compound; case; functional; remark; quadrupole coupling C_Q of ⁶⁷Zn [MHz]; field-gradient asymmetry η
amorphous InGaZnO4; "Zn atom (bonded to 4 O; 3.91 Å from the defect) at interstitial H (charge -1; as H on metal; nearest metals Zn at 1.6 Å, In at 1.9 Å, Zn at 2.6 Å, Ga at 3.0 Å and In at 3.3 Å)"; r²SCAN; "such values missed their lab check; a learned potential made the glass; usually not the lowest form at this charge; the sign means little, as η is near 1"; -17.2; 0.98